Calculated properties

Calculations on the reaction Cl(g) → Cl(surface) on initially bare 4H-SiC(11-20), after adsorbing 18.6 Cl per nm² (1.07 nm² cell) with r²SCAN+rVV10 (remark: this method missed its lab check on metals; a rebuilt layer, which a real surface needn't reach) yield a mean reaction energy (from zero up to this coverage) of -2.89 eV.
Calculations on an O atom (bonded to 3 In; 3.89 Å from the defect) at interstitial H (charge -1; as a hydroxyl; nearest metals In at 2.8 Å, In at 2.8 Å, In at 3.0 Å, In at 3.0 Å and In at 3.2 Å) in indium gallium oxide (amorphous, 2 In per 1 Ga) with HSE06 on r²SCAN geometries (remark: such values missed their lab check; a learned potential made the glass; metals trap two of the electrons, and in HSE06 such forms are almost never as stable as charge +1; includes a lasting rearrangement of the glass) yield a quadrupole coupling C_Q of ¹⁷O of 5.50 MHz.
Calculations on a single S atom on suspended graphene containing a Stone–Wales defect (at the maximum of the minimum-energy path through the sheet) with RPBE-D3(0) on r²SCAN+rVV10 geometries (remark: bonds of the sheet break open; the atom heals the defect) yield a size of the largest atomic moment that opposes the main one (in its PAW sphere) of 0.35 μB and a size of the largest atomic moment (in its PAW sphere) of 0.44 μB.
With r2SCAN, we obtain for a Zn atom (bonded to 3 O; to 4 O without the defect; 1.77 Å from the defect) at an O vacancy (charge 0; the missing O was bonded to 4 Zn; nearest metals Zn at 1.3 Å, Zn at 1.7 Å, Zn at 1.8 Å, Zn at 2.9 Å and Zn at 3.5 Å) in amorphous Ga-Zn oxide (Ga:Zn = 1:5) (remark: not checked against measurements; a learned potential made the glass; with the core hole its sign may differ) an initial-state Zn 1s binding-energy shift (relative to its element's mean in the defect-free film) of 0.47 eV and an initial-state Zn 1s binding-energy shift (relative to the same atom without the defect) of 0.71 eV.
Calculations on the band of the skeletal bend at N bonded to two C and Mo (mixed with the Mo-N stretch of N bonded to two C and Mo; one mode per cell) at the reacting site after the step O-H* + Mo(NtBu)2(NMe2)2 → O-Mo(NtBu)2(NMe2)* + HNMe2 on α-cristobalite SiO2(101) with 4.9 single silanols per nm² (1.6 nm² cell) with rev-vdW-DF2 (remark: not checked against measurements; the product may have lower forms) yield an infrared intensity (per cell, field normal to the surface) of 0.1 km/mol.
With PBEsol ΔSCF on r²SCAN geometries, we obtain for a Ti atom (bonded to 3 O at 1.90 to 2.24 Å and 4 N at 2.01 to 2.64 Å; bonded to the added O; 0.5 Å outside the electrode's outer plane) at O on N's site (in the electrode's outer plane) in a stack of amorphous ZrO2 film with TiN(001) top and bottom electrodes and 5.2 × 10¹⁴ cm⁻² of extra oxygen (remark: atoms' shifts narrowly missed their lab check; one small model of the interface) a core-level Ti 2p3/2 binding energy (from the Fermi level, calibrated to one measured line) of 456.64 eV, a core-level Ti 2p binding-energy shift (relative to the mean line inside the electrode without the defect) of 1.11 eV, an initial-state part of the Ti 2p shift (relative to the mean line inside the electrode without the defect) of 1.14 eV and a final-state (screening) part of the Ti 2p shift (relative to the mean line inside the electrode without the defect) of -0.03 eV.
Calculations on a Ga atom (bonded to 4 O; to 5 O without the defect; 2.38 Å from the defect) at an O vacancy (charge 0; the missing O was bonded to 2 Ga and 1 Zn; nearest metals Zn at 1.5 Å, Ga at 1.9 Å, Ga at 2.4 Å, Ga at 2.9 Å and Zn at 3.2 Å) in amorphous Ga-Zn oxide (Ga:Zn = 1:2) with HSE06 on r²SCAN geometries (remark: such values missed their lab check; a learned potential made the glass; includes a lasting rearrangement of the glass) yield a quadrupole coupling C_Q of ⁷¹Ga of 31.6 MHz.
With r²SCAN+rVV10, we obtain for the reaction Si-N + H2 → Si-H + H-N of one molecule with one Si-N bond in amorphous Si4O5N2 network (a 1.84-Å bond chosen so that both the transition state and the product are low in energy, with 3 O and 1 N on the attacked Si and 3 Si on the leaving N at 110° and 142° to the bond) (remark: this method missed its lab check on reaction energies; a learned potential made the glass) a free energy of reaction (each gas at 1 bar, 25 °C) of -0.89 eV, a free energy of reaction (each gas at 1 bar, 400 °C) of -0.40 eV and a free energy of reaction (each gas at 1 bar, 900 °C) of 0.26 eV.